1. reaction Co(acac)2* → Co(CH3C(O)CHC(CH2)O)(acac)* + H* on Si-terminated CoSi2(111), acac: acetylacetonate: r2SCAN+rVV10//rev-vdW-DF2 (remark: the same calculation in rev-vdW-DF2 missed its lab check; may be bound too weakly, as this method favours another spin) Ea from the adsorbed reactant 0.68 eV, apparent activation barrier, referenced to the gas-phase reactant -1.49 eV
2. the reaction CH2N* → HCN* + H* on Si-terminated IrSi(011) (axes b < a < c): RPBE//rev-vdW-DF2 Ea from the adsorbed reactant 1.43 eV
3. CH2CNCH2* → CH2CN* + CH2* on Si-terminated NiSi2(111): optB88-vdW//rev-vdW-DF2 (remark: the same calculation in rev-vdW-DF2 missed its lab check) Ea from the adsorbed reactant 0.87 eV
4. reaction Ti(Cp)* → Ti(cyclo[CCHCHCHCH])* + H* on Al-terminated γ-TiAl(110): r2SCAN+rVV10//rev-vdW-DF2 (remark: the same calculation in rev-vdW-DF2 missed its lab check; the energy of spin polarization is rev-vdW-DF2's; the slab's lower magnetic state isn't used) Ea from the adsorbed reactant 1.79 eV
5. SiBr3N(CH3)2* → N(CH3)2* + SiBr3* on Si-terminated tetragonal MoSi2(112): optB88-vdW//rev-vdW-DF2 (remark: the same calculation in rev-vdW-DF2 missed its lab check; only an estimate, as no saddle converged) Ea from the adsorbed reactant 0.86 eV, apparent activation barrier, referenced to the gas-phase reactant -0.26 eV
6. reaction cyclo[C(CH3)(O)CHCHCHCH]* → (MeCp)* + O* on Ru(0001): optB88-vdW//rev-vdW-DF2 (remark: the same calculation in rev-vdW-DF2 missed its lab check) Ea from the adsorbed reactant 0.14 eV
7. Ti(NH)I3* dissociation into TiI3* and NH* on the N/Ti-terminated TiN(100) surface: RPBE//rev-vdW-DF2 Ea from the adsorbed reactant 2.54 eV
8. reaction Mo(CH2CHCH2)Cp(CO)2* → Mo(CH2CHCH2)(CO)2* + (Cp)* on Mo(110) precovered with 1.7 (Cp) per nm², 1.75 nm² cell: r2SCAN+rVV10//rev-vdW-DF2 (remark: the same calculation in rev-vdW-DF2 missed its lab check on clean surfaces' barriers; an adsorbed state may be short-lived; a lower path may have been missed; only an estimate, as no saddle converged; DFT didn't follow the whole path) Ea from the adsorbed reactant 2.80 eV